Calculated properties

Crystal; System; Theory; d_F-Nb [angstrom]; H···acceptor distance of the hydrogen bond accepted from O [angstrom]; Height above the topmost non-hydrogen atom of the adsorbate-free surface [angstrom]
α-cristobalite SiO2(101) with 4.9 single silanols per nm²; "F atom (bonded to Nb; accepting an H bond from O; one of 4 alike) of intact adsorbed NbF5, coverage 0.61 per nm²"; r²SCAN+rVV10; 1.90; 1.95; 1.2